Computed values

clean Ru(0001) surface, reaction Ru(dmbd)(CO)3 → Ru(dmbd)(CO)3* (between the inhibitors; Ru(dmbd)(CO)3 = tricarbonyl(2,3-dimethylbutadiene)ruthenium) at a full inhibitor layer of (dimethylamino)trimethylsilane (bound by SiMe3(NMe2) → SiC5H14N* + ½ H2; 1.9 per nm²), supercell area of 1.57 nm²
functional: optB88-vdW//r2SCAN+rVV10
remark: not checked against measurements; the inhibitors move aside, over an unknown barrier
ΔE_r for forming the adsorbed products from the non-interacting reactants: -2.26 eV